Computed values

Ca3W2N6, (101) film, about 8 Å thick (on the ordered crystal's own axes) by HISS → theoretical E_gap 2.1 eV
Mo2 Nb3 Ru1, (010) slab, about 14 Å thick ({110} on the underlying cubic axes), with Pt for the outermost Ru by PBEsol (remark: doubtful) → DOS within ~0.2 eV of EF 0.748 states/eV per atom
Zr2InAl (space group I-4m2), (100) surface, 8.3 Å film by PBEsol → WF 3.8 eV
Hf2Ni2Ga (space group P4/mbm) by PBEsol → B0 159 GPa
Ni2 Pd1 Sc3 (space group P4/mmm, tetragonal), (101) surface, 12.0 Å film by r²SCAN → WF 3.5 eV
Al1 Ba1 Si2 Zn1 (space group I-4m2, tetragonal), neutral Ba-site vacancy, 25-atom cell by r²SCAN → average outward displacement of the defect's nearest neighbors -0.071 Å, max. displacement of host atoms 0.144 Å
Ag1 Ir1 La2 Zn1 (space group P-1, triclinic) by r²SCAN → unit-cell edge length a 4.329 Å, cell parameter along the b axis 7.762 Å, length of lattice vector c 7.824 Å
F6 Nb1 Zn1 (space group P312, trigonal), neutral Ar at an interstitial site, 24-atom cell, from the pure elements by r²SCAN → formation enthalpy 2.6 eV
Hf1 Se1 Ti2, (110) slab, about 10 Å thick (on the ordered crystal's own axes) by mTASK → WF 2.6 eV
SrPd2Ge2 (space group I4/mmm), (100) surface, 4.4 Å film by PBEsol → WF 3.7 eV
Si8 Ta1 Ti4 V3 (space group Pmm2, orthorhombic), neutral Ti-site vacancy (site 3 of 4), 32-atom cell by r²SCAN → DOS within ~0.4 eV of EF 0.595 states/eV per atom
F6 Fe1 Y1, Co-for-Fe substitution in a sheet, 25% Co by PBEsol → conduction band minimum below the vacuum level 7.5 eV